Sr2SbBr (R-3m)
functional: r²SCAN+rVV10
lattice thermal conductivity in its best direction at 300 K by the Boltzmann equation in r2SCAN: 0.95 W/(m K)

Zn3Se2S (Cc)
functional: r2SCAN
lattice thermal conductivity in its best direction at 300 K by the Boltzmann equation in r2SCAN: 15.77 W/(m K)

CdGaPS (R3m)
functional: r2SCAN
lattice thermal conductivity in its best direction at 300 K by the Boltzmann equation in r2SCAN: 20.57 W/(m K)
rise in the lattice thermal conductivity in r2SCAN at 300 K with one isotope of each element: 5.49 %

calcium cadmium selenide CaCd2Se3 (Imm2)
functional: r²SCAN+rVV10
lattice thermal conductivity in its best direction at 300 K by the Boltzmann equation in r2SCAN: 2.94 W/(m K)

monoclinic arsenic(III) telluride
functional: r²SCAN+rVV10
lattice thermal conductivity in its best direction at 300 K by the Boltzmann equation in r2SCAN: 2.12 W/(m K)

Bi2In4Se9 (P-3c1)
functional: r2SCAN
lattice thermal conductivity in its best direction at 300 K by the Boltzmann equation in r2SCAN: 1.09 W/(m K)

sulvanite copper niobium selenide
functional: r²SCAN+rVV10
lattice thermal conductivity in its best direction at 300 K by the Boltzmann equation in r2SCAN: 6.07 W/(m K)

InAlSeS2 (Cc), temperature: 300
functional: r2SCAN
lattice thermal conductivity in its best direction at 300 K by the Boltzmann equation in r2SCAN: 4.37 W/(m K)
mean lattice thermal conductivity with one isotope of each element at 300 K by the Boltzmann equation in r2SCAN: 3.34 W/(m K)
share of the heat-carrying phonons' scattering that is by four-phonon collisions at 300 K by the Boltzmann equation in r2SCAN: 6.6 %
free path beyond which half of the heat is carried at 300 K by the Boltzmann equation in r2SCAN: 110.6 nm
lattice thermal conductivity along a at 300 K by the Boltzmann equation in r2SCAN: 3.04 W/(m K)
lattice thermal conductivity along b at 300 K by the Boltzmann equation in r2SCAN: 3.16 W/(m K)

SrZnAs2O7 (P2_1/c)
functional: r2SCAN
lattice thermal conductivity in its best direction at 300 K by the Boltzmann equation in r2SCAN: 2.56 W/(m K)

CaFe2O4-type BaLa2O4
functional: r2SCAN
lattice thermal conductivity in its best direction at 300 K by the Boltzmann equation in r2SCAN: 2.73 W/(m K)

calcium ferrite-type MgAl2O4 (Pnma)
functional: r2SCAN
lattice thermal conductivity in its best direction at 300 K by the Boltzmann equation in r2SCAN: 16.11 W/(m K)

Cs2GeSe3 (C2/m)
functional: r²SCAN+rVV10
lattice thermal conductivity in its best direction at 300 K by the Boltzmann equation in r2SCAN: 0.65 W/(m K)

HgZnTeSe (R3m)
functional: r²SCAN+rVV10
lattice thermal conductivity in its best direction at 300 K by the Boltzmann equation in r2SCAN: 1.66 W/(m K)

sodium silver gallium oxide NaAgGa2O4 (I-4)
functional: r2SCAN
lattice thermal conductivity in its best direction at 300 K by the Boltzmann equation in r2SCAN: 3.49 W/(m K)

pyrochlore Pt2In2O7
functional: r2SCAN
lattice thermal conductivity in its best direction at 300 K by the Boltzmann equation in r2SCAN: 15.87 W/(m K)
rise in the lattice thermal conductivity in r2SCAN at 300 K with one isotope of each element: 0.19 %

AgCuZnSiTe4 (I-4)
functional: r2SCAN
lattice thermal conductivity in its best direction at 300 K by the Boltzmann equation in r2SCAN: 3.01 W/(m K)